Computed values

We ran PBE on an isolated sheet of ordered GeSe0.25S0.75 and found that its VBM depth below vacuum is 4.80 eV.
When the (100) facet of tetragonal B1 Ge1 Li1 O4 (No. 82) (thickness t = 11.3 Å) is calculated with PBEsol, the VBM depth below vacuum is 7.22 eV.
When the (001) facet of monoclinic ordered Sn0.25Ge0.75 (No. 12) (film thickness: 7.1 Å, termination: H) is calculated with vdW-DF, the VBM depth below vacuum is 4.78 eV.
Measurements on CuInS2 (I-42d) find an ionisation energy of 5.05 eV. When the (110) facet of chalcopyrite copper indium disulfide (No. 122) (thickness t = 5.8 Å) is calculated with PBEsol, the VBM depth below vacuum is 5.21 eV.
We ran PBE on the (11-20) surface of In4GaP5 (R3m) (8.2 Å film) and found that its VBM depth below vacuum is 5.28 eV.
When the (11-20) surface of Al2O3 (R3m) (6.0 Å film) is calculated with r2SCAN, the VBM depth below vacuum is 6.92 eV.
We ran r2SCAN on the (100) facet of tetragonal hafnium silicon telluride (HfSiTe) (No. 129) (thickness t = 5.5 Å) and found that its VBM depth below vacuum is 4.41 eV.
We ran PBE on the (001) facet of orthorhombic ruthenium(IV) sulfide (RuS2) (No. 58) (thickness t = 19.8 Å) and found that its VBM depth below vacuum is 4.95 eV.
When the (010) facet of monoclinic ordered MgS0.5Te0.5 (No. 8) (thickness t = 10.8 Å) is calculated with HSE06, the VBM depth below vacuum is 6.17 eV.
Measurements on AlAs (F-43m) find an ionisation energy of 6 eV. When the (10-10) surface of wurtzite AlAs (P63mc) (7.0 Å film) is calculated with HSE03, the VBM depth below vacuum is 5.73 eV.
We ran r2SCAN+D3(BJ) on a (110) slab of indium monoarsenide (InAs) (thickness ≈ 9 Å, Sb substituted for the outermost As) and found that its VBM depth below vacuum is 4.71 eV.
We ran PBE on the (11-20) facet of trigonal ordered InAs0.5Sb0.5 (No. 156) (thickness t = 6.8 Å) and found that its VBM depth below vacuum is 4.98 eV.
When the (100) surface of HfO2 (Pca21) (10.5 Å film) is calculated with PBEsol, the VBM depth below vacuum is 7.08 eV.
We ran SCAN on a neutral Te-site vacancy (next to 2 Bi and 1 In) in a sheet of Bi2 In1 Sb1 Te6 (20 atoms/cell) (remark: doubtful) and found that its VBM depth below vacuum is 5.08 eV.
When the (11-20) facet of trigonal Hg1 S1 Se1 Zn1 (No. 156) (thickness t = 8.1 Å) is calculated with r2SCAN, the VBM depth below vacuum is 6.09 eV.
We ran PBEsol on the (11-20) facet of rhombohedral Cd3 S3 Se2 Zn2 (No. 160) (thickness t = 8.1 Å) and found that its VBM depth below vacuum is 5.89 eV.
When the (110) facet of thortveitite-type YPS (thickness t = 16.3 Å) is calculated with PBEsol, the VBM depth below vacuum is 6.31 eV.
When the (10-10) facet of wurtzite boron monophosphide (thickness t = 13.8 Å) is calculated with PBE+D3(BJ), the VBM depth below vacuum is 4.93 eV.
We ran r2SCAN on the (110) facet of vacancy-ordered double perovskite cesium chlorostannate (thickness t = 7.3 Å) and found that its VBM depth below vacuum is 7.50 eV.
We ran PBE+D3(BJ) on an isolated sheet of trigonal S1 Se1 Zr1 (No. 164) (2-layer slab) and found that its VBM depth below vacuum is 5.75 eV.
When the (010) facet of cerussite (lead(II) carbonate) (No. 62) (thickness t = 10.5 Å) is calculated with PBEsol, the VBM depth below vacuum is 6.76 eV.
When an isolated sheet of orthorhombic ordered GeS0.25Se0.75 (No. 26) (1-layer) is calculated with rev-vdW-DF2, the VBM depth below vacuum is 4.74 eV.
When a (110) slab of B1 C2 P1 (t_film ≈ 11 Å, surface ∥ parent {112}_tet) is calculated with PBEsol+D3, the VBM depth below vacuum is 5.06 eV.
When the (010) facet of orthorhombic Cd3 S1 Se1 Te1 (No. 44) (thickness t = 6.6 Å) is calculated with PBEsol, the VBM depth below vacuum is 5.41 eV.